Calculated properties

RPBE gives C substituting for Si at the (112)[1-10] symmetric tilt grain boundary in C11b WSi2 (one solute atom per 0.82 nm²) (remark: not checked against measurements; the solute relaxes over 1 Å off that site) a solute binding energy at the most stable site relative to a substitutional site in bulk WSi₂, negative if bound of -2.88 eV.